DFT results

r2SCAN gives a Nb substitutional on Sn in stannite Cu$_{2}$HgSnSe$_{4}$ (1-in-4 replacement) a ΔE$_{sub}$ of -0.4 eV.
r²SCAN+D3(BJ)-ATM gives a C substitutional on N (site 3 of 6) in orthorhombic Sc$_{4}$In$_{3}$AlN$_{8}$ [Pmm2] (1-in-16 replacement) a ΔE$_{sub}$ of 4.0 eV.
N12 predicts that Bi substituting for Cd in chalcopyrite CdGeAs2 [I-42d] (1 in 8) (remark: doubtful) has a ΔE$_{sub}$ of 1.4 eV.
PBEsol gives a Ga substitutional on Si in SrSi2-type BaSi$_{2}$ (1-in-16 replacement) (remark: doubtful) a ΔE$_{sub}$ of -0.2 eV.
PET-OMat-S (machine-learned potential) gives a Pt substitutional on Mo (12-fold site) in tetragonal Mo$_{3}$B$_{2}$ [P4/mbm] (1-in-18 replacement) a ΔE$_{sub}$ of 0.1 eV.
LDA predicts that a Te substitutional on Cl (4-fold site) in triclinic KCl$_{3}$ [P$\bar{1}$] (1-in-24 replacement) (remark: doubtful: it includes the strain energy of another functional's geometry) has a ΔE$_{sub}$ of 1.1 eV.
PBEsol predicts that Zn substituting for Mn in HfMn4Al [F-43m] (1 in 16) (remark: doubtful: the cells may be in different spin or electronic states, so their differences needn't come from the stated change) has a ΔE$_{sub}$ of 0.5 eV.
r²SCAN+D3(BJ) predicts that a C substitutional on N (site 3 of 7) in orthorhombic Sc$_{4}$In$_{3}$N$_{7}$ [Imm2] (1-in-14 replacement) has a ΔE$_{sub}$ of 3.9 eV.
SCAN+rVV10 predicts that an Ag substitutional on Pd (site 1 of 7) in orthorhombic Pd$_{14}$ZnAs [Amm2] (1-in-28 replacement) (remark: doubtful: it includes the strain energy of another functional's geometry) has a ΔE$_{sub}$ of -0.2 eV.
MACE-MPA-0 (machine-learned potential) gives a Pt substitutional on Cu in NiAs-type SnCu [P6$_{3}$/mmc] (1-in-16 replacement) a ΔE$_{sub}$ of -1.3 eV.
PET-OMat-S (machine-learned potential) gives a La substitutional on Pu in hexagonal PuCl$_{3}$ [P6$_{3}$/m] (1-in-6 replacement) a ΔE$_{sub}$ of -1.7 eV.
BEEF-vdW predicts that a Sr substitutional on La (next to 8 Ge and 4 Pt) in orthorhombic La$_{2}$PtGe$_{3}$ [Pmm2] (1-in-8 replacement) (remark: doubtful: it includes the strain energy of another functional's geometry) has a ΔE$_{sub}$ of 0.7 eV.